| compound | space group | system | method | remark | ionization potential [eV] |
|---|---|---|---|---|---|
| CdO(11-20) | P6_3/mmc, hexagonal | t_film = 9.6 Å | DFT (r2SCAN) | - | 5.40 |
| ordered Cd0.5Hg0.5O(11-20) | R-3m, rhombohedral | t_film = 7.0 Å | DFT (r2SCAN) | - | 5.67 |
| MnZn2N3(100) | Cmc2_1, orthorhombic | t_film = 9.4 Å | DFT (r2SCAN) | not the ground state | 4.58 |
| MgY2F8(001) | C2/m, monoclinic | t_film = 4.3 Å | DFT (r2SCAN) | - | 9.78 |
| Cs2SrSn2S4(110) | C2/m, monoclinic | t_film = 7.9 Å | HLE16 | - | 4.79 |
| ordered GaAs0.8Sb0.2(100) | I-4, tetragonal | t_film = 18.2 Å | DFT (r2SCAN) | - | 4.80 |
| Y2NiZnO6(11-20) | R-3, rhombohedral | t_film = 5.4 Å | HISS | - | 7.98 |
| Pt3TeSe5 | R3, rhombohedral | 2D form, 2-layer-thick film | HSE06+D3(BJ) | doubtful | 5.51 |
| ordered Ge0.5Si0.5O2(001) | P-42_1m, tetragonal | t_film = 5.6 Å | DFT-PBEsol | - | 8.02 |
| ZrSnSe4 | P2/c | sheet, 1 layer | r²SCAN+D3(BJ) | - | 6.30 |
| ordered In0.2Al0.8N(100) | I-4, tetragonal | t_film = 3.5 Å | DFT-PBEsol | - | 5.73 |
| rhombohedral NdOF(11-20) | R-3m, rhombohedral | t_film = 3.9 Å | HSEsol | - | 5.52 |